Sr2Al3Sn (space group R-3m), Ca substituting for Sr, 1 in 8
functional: optB88-vdW
remark: doubtful: it includes the strain energy of another functional's geometry
substitution energy: 0.08 eV

InZnBr3 (space group P1, no. 1), Hg substituting for Zn (Hg_Zn) (site 1 of 2), 1 in 6
functional: PET-OMat-S (machine-learned potential)
substitution energy: 1.39 eV

Pb5STe4 (space group R-3m), (11-20) surface, 4.5 Å film
functional: r²SCAN
ionisation energy: 4.90 eV

(001) CrGe2 surface (space group Pnma, no. 62), 8.2 Å film
functional: HSE12
density of states within about 0.2 eV of the Fermi energy: 0.284 states/eV per atom
spin polarization ratio near the Fermi energy: -2.72 %
largest local spin magnetic moment μ_spin: 3.614 Bohr magnetons